First-principles data

1. TaTiVC₃ (space group P3m1), neutral missing titanium atom (Va_{Ti}), 24-atom simulation cell: DFT-PBEsol electronic density of states near the Fermi level (within about 0.4 eV) 0.341 states/eV per atom
2. In₈AgCa₂ (space group P4/mmm), neutral missing indium atom (v_{In}) (site 1 of 3), 33-atom simulation cell: HISS electronic density of states near the Fermi level (within about 0.4 eV) 0.347 states/eV per atom